Q: What does r2SCAN+U give for Sr₂GdMoO₆ [P2₁/c, #14]?
A: The crystal density is 6.14 g/cm³ and the signed distance to the hull of all other phases (positive above) is 10 meV/atom.